First-principles data

[rev-vdW-DF2//r2SCAN+rVV10] fluorinated α-Al2O3 (0001) surface with an F coverage of 15.3 nm⁻², ligand transfer F* + Si(CH3)4 → CH3* + SiF(CH3)3, which hands CH3 to a top Al atom (originally bonded to 3 O and 3 F), 1.37 nm² cell (remark: not checked against measurements; a surface atom is also pulled from its site; the product has a lower form): ΔE_rxn (separated reactants → separated products) = 2.27 eV, product desorption energy = 0.72 eV
[PBEsol] polar orthorhombic (Pca21) ZrO2 with Gd on 3.12% of the cation sites and Ta on 3.12% of the cation sites, stress-free, one quasi-random Zr30GdTaO64 cell, uniform polarization reversal through the tetragonal structure (remark: not checked against measurements): energy barrier to polarisation reversal, ΔEb = 38.1 meV per formula unit, ΔE(reversed − initial), same dopant site occupancy = -2.1 meV per formula unit, half of the polarisation reversal 2P_s along the c-axis = 54.0 μC/cm²
[r2SCAN on r2SCAN+rVV10 geometries] pristine p(2×2)-reconstructed Si(100) with buckled dimers, reacted GaCl3 (split into Ga (on Si) and 3 × Cl (on Si)), coverage 0.85 per nm² (remark: other products may be lower): ΔE_vac (adsorbate-covered minus adsorbate-free surface) = -0.16 eV
[r2SCAN+rVV10 on r2SCAN geometries] aluminum (Al) [Fm-3m], brittle cleavage along a (111) sheet of Si solutes occupying Al lattice sites, 3.63 Si per nm² or 1 per 4 primitive cells of the plane, neutral cell, cut between atomic planes 2.30 Å apart (remark: the same calculation in r2SCAN missed its lab check): segregation energy per Si atom from the bulk to the relaxed fracture surface (negative for an embrittler) = -0.15 eV, relative change in relaxed W_sep vs. the pure crystal = -4.0 %